- BaCu9Ge4 (space group I4/mcm): r2SCAN magnetic moment per atom 0.00 μ_B/atom
- monoclinic NaCuSO₄F (space group C2/c): Boltzmann equation in r2SCAN+U+rVV10 frequency-normalised mean phonon broadening at room temperature in r2SCAN+U with van der Waals interactions 11.5 %
- orthorhombic scandium orthoniobate (ScNbO₄) (space group Cmmm): r2SCAN magnetic moment per atom 0.00 μ_B/atom
- rhombohedral TiGeO₃ (space group R3̄): r2SCAN lowest optical phonon frequency at Γ 107 cm⁻¹, highest Γ-point phonon frequency without LO–TO splitting 698 cm⁻¹
- tetragonal Tl₄PdLi (space group I4/mcm): r2SCAN, intrinsic part, bands filled at 300 K σSH (r2SCAN, spin ∥ spin current) 548 ħ/e S/cm, spin Hall conductivity (r2SCAN) -9 ħ/e S/cm
- monoclinic Li₄Co₃FeP₄O₁₆ (space group Pm): r2SCAN+U Λ50 (r2SCAN+U phonon BTE, 300 K) 12.0 nm, r2SCAN+U BTE 4ph share of heat-carrying phonon scattering at room temperature 8.4 %
- orthorhombic SnAg₂BaS₄ (space group I222): HSE06 with spin-orbit coupling where it matters, at 300 K m*_DOS,h (HSE06) 0.48 m_0
- wurtzite magnesium telluride: r2SCAN ΔHf -1.06 eV/atom; vs experiment: formation enthalpy -209.3 kJ/mol (wurtzite, 298 K)
- monoclinic SnZnNa₂O₄ (space group Pc): r2SCAN B0 69 GPa
- monoclinic Sc₂GeO₅ (space group C2/c): r2SCAN G-modulus 58 GPa, E 151.3 GPa
- triclinic VS₂Br₂ (space group P1̄): r2SCAN+rVV10 B0 24 GPa
- orthorhombic Ga₄CaBaO₈ (space group Imm2): r2SCAN theoretical direct band gap 3.79 eV
- orthorhombic CoY₃ (space group Pnma): r2SCAN ΔHf -0.03 eV/atom
- Mg2CoTa2O8 (space group C2/c): r2SCAN cell volume per atom 11.0 Å^3/atom
- Cu6CrO8 (space group Fm-3m): r2SCAN+U cell volume per atom 12.3 Å^3/atom
- orthorhombic Sn₅Co₆Sm₃ (space group Immm): r2SCAN B0 93 GPa